We ran DFT (r2SCAN) on Cs3PbZn2F9 (space group P-3m1) and found that its hole mass (in the ab plane) is 1.2 m_e and its hole mass (along c) is 1.3 m_e.
We ran DFT (r2SCAN) on high-temperature BH₄Li and found that its hole mass (in the ab plane) is 1.6 m_e and its hole mass (along c) is 28 m_e.
We ran DFT (r2SCAN) on PbPdNpO6 (space group P-31c) and found that its hole mass (in the ab plane) is 13 m_e and its hole mass (along c) is 3.8 m_e.
We ran r²SCAN+rVV10 on AgLaMgTe₃ (space group No. 11) and found that its hole mass (along b) is 0.34 m_e, its hole mass (at 3° from the normal to the bc plane) is 0.99 m_e and its hole mass (at 3° from c) is 1.4 m_e.
We ran r²SCAN+rVV10 on Br₄CaEu (space group No. 10) and found that its hole mass (along b) is 9.8 m_e.
When C₁₁H₉CdN₇O₄ (space group No. 2) is calculated with r²SCAN+rVV10, the hole mass (at 18° from c) is 6.2 m_e, the hole mass (at 8° from a) is 26 m_e and the hole mass (at 18° from the normal to the ac plane) is 34 m_e.
When BrCsI₂Pb (space group No. 140) is calculated with r²SCAN+rVV10, the hole mass (in the ab plane) is 0.20 m_e and the hole mass (along c) is 0.24 m_e.
We ran r²SCAN+rVV10 on C40H34N4 (space group P-1) and found that its hole mass (at 2° from b) is 0.90 m_e and its hole mass (along a) is 3.8 m_e.
We ran r²SCAN+rVV10 on CuAlBr4 (space group P-42c) and found that its hole mass (in the ab plane) is 6.5 m_e and its hole mass (along c) is 3.4 m_e.
We ran r²SCAN+rVV10 on C₂₄H₂₂CoN₈O₄S₂ (space group No. 2) and found that its hole mass (along a) is 18 m_e.
We ran r²SCAN+rVV10 on At₂Gd₂Sn (space group No. 164) and found that its hole mass (in the ab plane) is 0.69 m_e and its hole mass (along c) is 8.4 m_e.
We ran DFT (r2SCAN) on BeMnSe₂ (space group No. 122) and found that its hole mass (in the ab plane) is 1.6 m_e and its hole mass (along c) is 2.4 m_e.
When Ca4Nb2O9 (space group P21/c) is calculated with DFT (r2SCAN), the hole mass (along b) is 14 m_e and the hole mass (along a) is 16 m_e.
When AgCdScBr6 (space group P-31c) is calculated with r²SCAN+rVV10, the hole mass (in the ab plane) is 2.1 m_e and the hole mass (along c) is 1.6 m_e.
We ran r²SCAN+rVV10 on AgFrS (space group No. 63) and found that its hole mass (along a) is 0.77 m_e, its hole mass (along c) is 0.96 m_e and its hole mass (along b) is 5.9 m_e.
We ran r²SCAN+rVV10 on ClSTm (space group No. 59) and found that its hole mass (along b) is 0.40 m_e and its hole mass (along a) is 0.83 m_e.